DFT results

Task: estimate the DFT (PBEsol) result for the (010) face of Sc5S6 (C2/m) (t_film = 5.4 Å).
Answer: density of states N(E) averaged over approximately EF ± 0.2 eV 0.429 states/eV per atom

Q: What does PET-OMat-S (machine-learned potential) give for the (001) face of Zr2IrP (P2_1/m) (t_film = 14.1 Å)?
A: The specific surface energy is 1.48 J/m^2.

Task: estimate the PET-MAD-S 1.6 (machine-learned potential) result for the (100) face of Mg2In5Bi (Pbam) (t_film = 6.8 Å) (remark: doubtful: the cells may differ in a second way, such as a distortion that only some of them made, so their differences needn't come from the stated change).
Answer: specific surface energy 0.32 J/m^2

Q: What does optB88-vdW give for Pd6AlIn (Fm-3m)?
A: The density of states N(E) averaged over approximately EF ± 0.4 eV is 0.766 states/eV per atom.

Q: What does r²SCAN+SOC give for TaWMo4Al2 (R-3m)?
A: The density of states N(E) averaged over approximately EF ± 0.4 eV is 0.887 states/eV per atom.

Task: estimate the PBEsol+D3(BJ) result for the (11-20) face of In4N3As (P3m1) (t_film = 3.7 Å) (remark: doubtful: it includes the strain energy of another functional's geometry).
Answer: specific surface energy 0.98 J/m^2

Task: estimate the r²SCAN+rVV10 result for the (10-10) face of Pb3Sn3S2Se4 (P-3m1) (t_film = 3.6 Å) (remark: doubtful: it includes the strain energy of another functional's geometry).
Answer: specific surface energy 0.56 J/m^2

Q: What does DFT (r2SCAN) give for Co_In^0 in Y3Co3In (Cmcm) (42 atoms/cell)?
A: The mean radial shift ⟨Δr⟩ of the defect's first neighbours (negative if inward) is -0.363 angstrom and the maximum host-atom displacement is 0.425 angstrom.

Q: What does HSEsol give for the (0001) surface of Cu3Si (P63/mmc) (10.2 Å film) (remark: doubtful: it includes the strain energy of another functional's geometry)?
A: The specific surface energy is 1.39 J/m^2.

Task: estimate the hybrid DFT (HSE06) result for a neutral In vacancy (site 6 of 6) in In6Al2N5P3 (Cm) (32-atom cell, from the pure elements) (remark: doubtful: it includes the strain energy of another functional's geometry).
Answer: defect formation enthalpy ΔHf 6.54 eV

Task: estimate the hybrid DFT (HSE06) result for PtSO4 (Cmcm).
Answer: volume 11.5 Å³/atom

Q: What does rev-vdW-DF2 give for HfSnSe4 (P2_1/m)?
A: The calculated band gap is 0.35 eV.